Within rSCAN, IrCo2Cu2Al10 (P4mm, tetragonal) (under biaxial strain of +1% in the (001) plane) is found to have a density of states within about 0.4 eV of the Fermi energy of 0.409 states/eV per atom.

Ba2NbPbO6 (P4/mmm, tetragonal) was studied in vdW-DF-C09, where its volume equals 15 Å3/atom.

Within MACE-MPA-0 (machine-learned potential), PtNiGe (Amm2, orthorhombic) is found to have a shear modulus (VRH average) of 29.44 GPa, a VRH-averaged elastic modulus E of 83.44 GPa, a VRH Poisson's ratio of 0.417, an aggregate compressional wave velocity VP of 4.019 km/s, a polycrystalline transverse sound velocity of 1.516 km/s and an elastic Debye temperature θD of 212.0 K.

Within r2SCAN+D3(BJ), a sheet of BiSbTe3 is found to have a mean in-plane stiffness (2D Young's modulus) of 59.48 N/m.

AgBiNCl (R3m, rhombohedral) was studied in LDA (VWN), where its calculated minimum direct energy gap equals 1.290 eV.

InAlO3 (R3, rhombohedral) was studied in SevenNet-l3i5 (machine-learned potential), where its lowest q = 0 optical phonon frequency ν_opt (minus sign if imaginary) equals 107.3 1/cm.

AgSbTi2O6 (R3) (-2.25% biaxial strain in the (0001) plane, other dimensions held) was studied in MACE-MPA-0 (machine-learned potential), where its strain-induced change in total energy equals 9.763 meV per atom and its mean in-plane normal stress in the tension-positive convention equals -5.157 GPa.

Cs4P2S5 (Cm, monoclinic) was studied in DFT (PBEsol) (remark: doubtful), where its hole conductivity effective mass (directional harmonic mean) equals 3.220 m_0.

Within DFT (PBE), NaLiNb2O6 (R3, rhombohedral) (under biaxial strain of +0.5% in the (0001) plane) (remark: doubtful) is found to have a hole conductivity effective mass (directional harmonic mean) of 2.931 m_0.

Zn2HgTe3 (I-4m2) was studied in revPBE, where its hole conductivity effective mass (directional harmonic mean) equals 0.123 m_0.

Pb2ZrHfO6 (P4mm) was studied in HSE06@PBE, where its calculated minimum direct energy gap equals 3.700 eV.

Within PET-OMAD-S (machine-learned potential), InGaAsSb (P3m1, trigonal) is found to have an incompressibility of 51 GPa.